{"compound": "bare Ru(0001) versus dried amorphous SiO2, with strained, exposed Si and 1.4 free OH per nm²", "system": "initial uptake of bis(cyclopentadienyl)ruthenium with no inhibitor, at 10 Pa precursor", "method": "transition-state theory on optB88-vdW//r2SCAN+rVV10 (no better than guessing on published processes)", "remark": "r2SCAN+rVV10 missed its lab check on sticking probabilities; first steps on ideal surfaces, not a film's selectivity; one patch of a glass that a learned potential made; the limits are for a further step that takes 1 s or no time; the slab has a lower form; this approach missed its lab check on selectivity; uptake on Ru(0001) may be too high", "lower limit of log10 of the uptake rate on Ru(0001) over that on dried SiO2 (150 °C)": 5.2, "lower limit of log10 of the uptake rate on Ru(0001) over that on dried SiO2 (250 °C)": 5.0, "lower limit of log10 of the uptake rate on Ru(0001) over that on dried SiO2 (350 °C)": 4.9, "upper limit of log10 of the uptake rate on Ru(0001) over that on dried SiO2 (150 °C)": 14.4, "upper limit of log10 of the uptake rate on Ru(0001) over that on dried SiO2 (250 °C)": 14.6, "upper limit of log10 of the uptake rate on Ru(0001) over that on dried SiO2 (350 °C)": 12.2}